DFT results

MoAs, (001) surface slab, thickness ≈ 10 Å, Fe substituted for the outermost Mo; GGA-PBE; density of states within about 0.2 eV of the Fermi energy 0.801 states/eV per atom; spin polarisation near the Fermi level 0.88 %; maximum spin magnetic moment on a single atom 2.244 μB
ZrTiN(010) (space group No. 65), film thickness 7.7 Å; GGA-PBE; density of states within about 0.2 eV of the Fermi energy 1.000 states/eV per atom
CdSnAs2(11-20) (space group No. 166), film thickness 8.0 Å; GGA-PBEsol; density of states within about 0.2 eV of the Fermi energy 0.447 states/eV per atom
TaSnSe4 (space group P2/m), sheet, 2 layers; LDA; density of states within about 0.2 eV of the Fermi energy 0.414 states/eV per atom
TaVRu2(110) (space group No. 123), film thickness 6.2 Å; LDA; density of states within about 0.2 eV of the Fermi energy 1.036 states/eV per atom
In2PSb (space group No. 166); PBE+D4; density of states within about 0.2 eV of the Fermi energy 0.483 states/eV per atom; Fermi-surface average of v_F 7.970 10⁵ m/s
Hf2CN (space group No. 123); GGA-PBEsol; density of states within about 0.2 eV of the Fermi energy 0.216 states/eV per atom; Fermi-surface average of v_F 9.067 10⁵ m/s
TiSb2, (101) film, about 11 Å thick, with Sn for the outermost Sb; LDA; density of states within about 0.2 eV of the Fermi energy 0.662 states/eV per atom
TiN(110), film thickness 8.9 Å; GGA-PBEsol; density of states within about 0.2 eV of the Fermi energy 0.377 states/eV per atom
CoNi2, (0001) surface slab, ~12 Å thick ({111} of the parent cubic lattice), outermost Ni replaced by Pt; r²SCAN; density of states within about 0.2 eV of the Fermi energy 0.977 states/eV per atom; spin polarisation near the Fermi level -70.50 %; maximum spin magnetic moment on a single atom 1.966 μB
δ-TiH2(111), film thickness 10.2 Å; r²SCAN; density of states within about 0.2 eV of the Fermi energy 0.630 states/eV per atom
ScVMnCo (space group P4mm), (110) surface, 8.3 Å film; GGA-PBEsol (remark: doubtful); density of states within about 0.2 eV of the Fermi energy 1.101 states/eV per atom
L10 CoPt (space group P4/mmm), (110) surface, 9.5 Å film; GGA-PBE; density of states within about 0.2 eV of the Fermi energy 1.390 states/eV per atom; spin polarisation near the Fermi level -69.22 %; maximum spin magnetic moment on a single atom 2.087 μB
TaSnS4 (space group No. 10); LDA; density of states within about 0.2 eV of the Fermi energy 0.390 states/eV per atom
InAuNiSn(11-20) (space group No. 156), film thickness 8.4 Å; GGA-PBE; density of states within about 0.2 eV of the Fermi energy 0.595 states/eV per atom
MgAg2(110) (space group No. 12), film thickness 8.9 Å; LDA (remark: doubtful); density of states within about 0.2 eV of the Fermi energy 0.323 states/eV per atom